Calculated properties

Al1 Ta1 Ti2 (P4/mmm)
functional: PET-OMat-S (machine-learned potential)
elastic constant C$_{44}$: 90.13 GPa
VRH Poisson's ratio: 0.352

Hg6 Pd1 (R$\bar{3}$m)
functional: PET-OMat-S (machine-learned potential)
elastic constant C$_{44}$: 0.84 GPa
VRH Poisson's ratio: 0.417
longitudinal acoustic velocity (polycrystalline average): 1.158 km/s
transverse sound velocity v$_t$ of the polycrystalline aggregate: 0.438 km/s
elastic-constant Debye temperature T$_D$: 47.01 K

C3 Cr1 Si1 Ti1 (P3m1)
functional: PET-OMat-S (machine-learned potential)
elastic constant C$_{44}$: 34.71 GPa
VRH Poisson's ratio: 0.335

Ag1 C2 Li1 (P$\bar{6}$m2)
functional: MACE-MPA-0 (machine-learned potential)
elastic constant C$_{44}$: 9.40 GPa
VRH Poisson's ratio: 0.327

H5 Rb2 Ti1 (P4/mmm)
functional: SevenNet-l3i5 (machine-learned potential)
elastic constant C$_{44}$: 9.69 GPa
VRH Poisson's ratio: 0.205
longitudinal acoustic velocity (polycrystalline average): 3.483 km/s
transverse sound velocity v$_t$ of the polycrystalline aggregate: 2.122 km/s
elastic-constant Debye temperature T$_D$: 254.7 K

As1 Bi1 In2 (P$\bar{4}$m2)
functional: SevenNet-0+D3(BJ) (machine-learned potential)
elastic constant C$_{44}$: 9.85 GPa
VRH Poisson's ratio: 0.400
longitudinal acoustic velocity (polycrystalline average): 2.894 km/s
transverse sound velocity v$_t$ of the polycrystalline aggregate: 1.184 km/s
elastic-constant Debye temperature T$_D$: 124.1 K

Ir1 K1 Se2 (R$\bar{3}$m), using the KIrS$_2$ cell parameters
functional: MACE-MPA-0 (machine-learned potential)
elastic constant C$_{44}$: 44.37 GPa
VRH Poisson's ratio: 0.345
longitudinal acoustic velocity (polycrystalline average): 4.354 km/s
transverse sound velocity v$_t$ of the polycrystalline aggregate: 2.120 km/s
elastic-constant Debye temperature T$_D$: 258.0 K

Fe4CoGa5 (P4/mmm)
functional: SevenNet-l3i5 (machine-learned potential)
elastic constant C$_{44}$: 83.52 GPa
VRH Poisson's ratio: 0.348

Ag1 Al1 Cu1 Ti1 (F$\bar{4}$3m), using the ScAgCuAl cell parameters
functional: PBEsol
elastic constant C$_{44}$: 63.54 GPa
VRH Poisson's ratio: 0.354

Mg2 Se3 Te1 Zn2 (P3m1), using the Cd$_2$Zn$_2$Se$_3$Te cell parameters
functional: PET-OMat-S (machine-learned potential)
elastic constant C$_{44}$: 16.06 GPa
VRH Poisson's ratio: 0.282
longitudinal acoustic velocity (polycrystalline average): 3.884 km/s
transverse sound velocity v$_t$ of the polycrystalline aggregate: 2.140 km/s
elastic-constant Debye temperature T$_D$: 233.2 K

Ca3 Ni4 Sr1 (P3m1)
functional: PET-OMat-S (machine-learned potential)
elastic constant C$_{44}$: 7.98 GPa
VRH Poisson's ratio: 0.274
longitudinal acoustic velocity (polycrystalline average): 3.861 km/s
transverse sound velocity v$_t$ of the polycrystalline aggregate: 2.155 km/s
elastic-constant Debye temperature T$_D$: 242.4 K

Co1 Fe1 Mn1 Ni1 (I$\bar{4}$m2)
functional: MEAM (force field)
elastic constant C$_{44}$: 84.08 GPa
VRH Poisson's ratio: 0.340
longitudinal acoustic velocity (polycrystalline average): 5.772 km/s
transverse sound velocity v$_t$ of the polycrystalline aggregate: 2.841 km/s
elastic-constant Debye temperature T$_D$: 420.4 K
expt.: Co1 Fe1 Mn1 Ni1 (Fm-3m): Poisson's ratio 0.22 (polycrystal)

Au4 Ba2 In1 Si3 (P$\bar{4}$m2)
functional: PET-OMat-S (machine-learned potential)
elastic constant C$_{44}$: 33.06 GPa
VRH Poisson's ratio: 0.361
longitudinal acoustic velocity (polycrystalline average): 3.326 km/s
transverse sound velocity v$_t$ of the polycrystalline aggregate: 1.549 km/s
elastic-constant Debye temperature T$_D$: 182.6 K

Sc4ZrFe5 (P4/mmm), at 6 GPa
functional: PET-OMat-S (machine-learned potential)
elastic constant C$_{44}$: 42.82 GPa
VRH Poisson's ratio: 0.356
longitudinal acoustic velocity (polycrystalline average): 6.001 km/s
transverse sound velocity v$_t$ of the polycrystalline aggregate: 2.841 km/s
elastic-constant Debye temperature T$_D$: 388.8 K

Gd1 Rb1 Te2 (R$\bar{3}$m)
functional: PBEsol
elastic constant C$_{44}$: 19.47 GPa
maximum spin magnetic moment on a single atom: 6.770 μB
VRH Poisson's ratio: 0.254
longitudinal acoustic velocity (polycrystalline average): 2.994 km/s
transverse sound velocity v$_t$ of the polycrystalline aggregate: 1.720 km/s
elastic-constant Debye temperature T$_D$: 171.3 K

As4 B1 Ga2 In1 (P$\bar{4}$m2)
functional: MACE-MPA-0 (machine-learned potential)
elastic constant C$_{44}$: 37.17 GPa
VRH Poisson's ratio: 0.306
Vickers hardness predicted by an empirical model: 4.400 GPa
longitudinal acoustic velocity (polycrystalline average): 4.477 km/s
transverse sound velocity v$_t$ of the polycrystalline aggregate: 2.366 km/s
elastic-constant Debye temperature T$_D$: 278.8 K

Bi2 K1 Na1 Rb4 (P$\bar{6}$m2)
functional: PET-OMAD-S (machine-learned potential)
elastic constant C$_{44}$: 5.79 GPa
VRH Poisson's ratio: 0.242
longitudinal acoustic velocity (polycrystalline average): 2.274 km/s
transverse sound velocity v$_t$ of the polycrystalline aggregate: 1.327 km/s
elastic-constant Debye temperature T$_D$: 123.2 K

Ag1 Ga1 Zr1 (P6$_3$/mmc)
functional: PET-OMat-S (machine-learned potential)
elastic constant C$_{44}$: 43.58 GPa
VRH Poisson's ratio: 0.308
longitudinal acoustic velocity (polycrystalline average): 4.508 km/s
transverse sound velocity v$_t$ of the polycrystalline aggregate: 2.374 km/s
elastic-constant Debye temperature T$_D$: 298.5 K

Hg4SSe3 (P3m1)
functional: Stillinger-Weber (force field)
elastic constant C$_{44}$: 18.03 GPa
VRH Poisson's ratio: 0.339
longitudinal acoustic velocity (polycrystalline average): 3.177 km/s
transverse sound velocity v$_t$ of the polycrystalline aggregate: 1.568 km/s
elastic-constant Debye temperature T$_D$: 174.0 K

Cr1 P2 (P$\bar{6}$m2)
functional: LDA
elastic constant C$_{44}$: 102.9 GPa
VRH Poisson's ratio: 0.271
longitudinal acoustic velocity (polycrystalline average): 7.640 km/s
transverse sound velocity v$_t$ of the polycrystalline aggregate: 4.281 km/s
elastic-constant Debye temperature T$_D$: 592.5 K

Hf2 Sn1 V1 (P4/mmm)
functional: SevenNet-l3i5 (machine-learned potential)
remark: doubtful: it relaxed to a cell whose proportions differ from the given one's by over 8%
elastic constant C$_{44}$: 22.06 GPa
VRH Poisson's ratio: 0.420
longitudinal acoustic velocity (polycrystalline average): 3.331 km/s
transverse sound velocity v$_t$ of the polycrystalline aggregate: 1.240 km/s
elastic-constant Debye temperature T$_D$: 156.1 K

Ni1 S2 Ti6 (P$\bar{6}$2m)
functional: PET-OMat-S (machine-learned potential)
elastic constant C$_{44}$: 80.55 GPa
VRH Poisson's ratio: 0.270
longitudinal acoustic velocity (polycrystalline average): 6.914 km/s
transverse sound velocity v$_t$ of the polycrystalline aggregate: 3.883 km/s
elastic-constant Debye temperature T$_D$: 526.1 K

As3 Ga2 In4 Sb3 (P$\bar{4}$m2)
functional: r2SCAN
elastic constant C$_{44}$: 35.24 GPa
VRH Poisson's ratio: 0.276
Vickers hardness predicted by an empirical model: 4.183 GPa
longitudinal acoustic velocity (polycrystalline average): 4.021 km/s
transverse sound velocity v$_t$ of the polycrystalline aggregate: 2.238 km/s
elastic-constant Debye temperature T$_D$: 239.5 K

Mg1 Pt4 Ti3 (R$\bar{3}$m)
functional: EAM (force field)
elastic constant C$_{44}$: 26.00 GPa
VRH Poisson's ratio: 0.421
longitudinal acoustic velocity (polycrystalline average): 4.200 km/s
transverse sound velocity v$_t$ of the polycrystalline aggregate: 1.548 km/s
elastic-constant Debye temperature T$_D$: 204.0 K

Cu9Hg2Ge (P4/mmm)
functional: MACE-MPA-0 (machine-learned potential)
elastic constant C$_{44}$: 50.59 GPa
VRH Poisson's ratio: 0.355
longitudinal acoustic velocity (polycrystalline average): 3.947 km/s
transverse sound velocity v$_t$ of the polycrystalline aggregate: 1.871 km/s
elastic-constant Debye temperature T$_D$: 261.1 K

La4TiTeSe2 (I4/mmm)
functional: SevenNet-0 (machine-learned potential)
elastic constant C$_{44}$: 3.85 GPa
VRH Poisson's ratio: 0.371

Cr1 Hf2 Rh1 (P4/mmm)
functional: PET-OMat-S (machine-learned potential)
elastic constant C$_{44}$: 66.07 GPa
VRH Poisson's ratio: 0.323
longitudinal acoustic velocity (polycrystalline average): 4.352 km/s
transverse sound velocity v$_t$ of the polycrystalline aggregate: 2.226 km/s
elastic-constant Debye temperature T$_D$: 289.0 K

Cr1 Mn1 W2 (Fm$\bar{3}$m), using the Nb$_2$CrMn cell parameters
functional: HSE06
elastic constant C$_{44}$: 87.99 GPa
maximum spin magnetic moment on a single atom: 3.325 μB
VRH Poisson's ratio: 0.320
longitudinal acoustic velocity (polycrystalline average): 4.721 km/s
transverse sound velocity v$_t$ of the polycrystalline aggregate: 2.430 km/s
elastic-constant Debye temperature T$_D$: 334.1 K

Ti3Mo2C2N3 (R3m)
functional: PET-OMat-S (machine-learned potential)
elastic constant C$_{44}$: 153.9 GPa
VRH Poisson's ratio: 0.287
longitudinal acoustic velocity (polycrystalline average): 8.196 km/s
transverse sound velocity v$_t$ of the polycrystalline aggregate: 4.477 km/s
elastic-constant Debye temperature T$_D$: 689.8 K

Mn2 S1 Se1 (I4$_1$/amd)
functional: MACE-MPA-0 (machine-learned potential)
remark: not the ground state
elastic constant C$_{44}$: 24.52 GPa
VRH Poisson's ratio: 0.263
longitudinal acoustic velocity (polycrystalline average): 4.348 km/s
transverse sound velocity v$_t$ of the polycrystalline aggregate: 2.467 km/s
elastic-constant Debye temperature T$_D$: 307.9 K

Ru4Si3Ge (R3)
functional: MACE-MPA-0 (machine-learned potential)
elastic constant C$_{44}$: 97.15 GPa
VRH Poisson's ratio: 0.240
longitudinal acoustic velocity (polycrystalline average): 6.045 km/s
transverse sound velocity v$_t$ of the polycrystalline aggregate: 3.534 km/s
elastic-constant Debye temperature T$_D$: 489.3 K

B1 Ga2 In2 Sb5 (R3m)
functional: PET-OMAD-S (machine-learned potential)
elastic constant C$_{44}$: 19.95 GPa
VRH Poisson's ratio: 0.306
Vickers hardness predicted by an empirical model: 3.302 GPa
longitudinal acoustic velocity (polycrystalline average): 3.688 km/s
transverse sound velocity v$_t$ of the polycrystalline aggregate: 1.951 km/s
elastic-constant Debye temperature T$_D$: 212.3 K